First-principles data

Task: estimate the optB88-vdW result for Sb2O2Se (Immm).
Answer: density of states within about 0.2 eV of the Fermi level 0.059 states/eV per atom

Q: What does r²SCAN give for Ti4CoPt (P4/mmm)?
A: The density of states within about 0.2 eV of the Fermi level is 0.580 states/eV per atom, the spin polarisation near the Fermi level is 3.99 %, the shear modulus (Hill average) is 73.70 GPa, the Young's modulus (Hill average) is 190.9 GPa, the elastic constant C11 is 243.5 GPa and the elastic constant C12 is 99.77 GPa.